Calculated properties

r²SCAN gives monoclinic yttrium silver copper oxide (Y2AgCuO4) (space group P2/c) a formation energy from the elements of -2.50 eV/atom. r2SCAN+U gives triclinic lithium iron oxide (Li3Fe2O5) (space group P-1) a formation energy from the elements of -1.89 eV/atom. r2SCAN+rVV10 gives monoclinic yttrium silver tantalum telluride (YAgTa2Te6) (space group Cm) a formation energy from the elements of -0.56 eV/atom. r²SCAN gives rhombohedral calcium zirconium oxide (Ca13Zr6O18) (space group R-3) a formation energy from the elements of -2.97 eV/atom. r²SCAN predicts that monoclinic silver niobium oxide (AgNbO4) (space group P21/m) has a formation energy from the elements of -1.72 eV/atom. r²SCAN predicts that Ga4As3N (space group P-43m) has a formation energy from the elements of -0.28 eV/atom. r2SCAN+U predicts that monoclinic calcium manganese fluoride (CaMn2F6) (space group C2/c) has a formation energy from the elements of -3.38 eV/atom. r²SCAN gives orthorhombic gallium silicide (Ga5Si) (space group Cmce) a formation energy from the elements of 0.05 eV/atom. r²SCAN predicts that orthorhombic cesium niobium chromium arsenide (Cs2NbCrAs4) (space group Ccce) has a formation energy from the elements of -0.41 eV/atom. r2SCAN+rVV10 gives cubic antiperovskite Ca3AsN a formation energy from the elements of -1.32 eV/atom. r2SCAN+rVV10 predicts that monoclinic lanthanum niobium sulfide (La3NbS5) (space group C2/m) has a formation energy from the elements of -2.20 eV/atom. r²SCAN gives tetragonal cobalt beryllium silicide (CoBeSi) (space group P4/nmm) a formation energy from the elements of -0.07 eV/atom.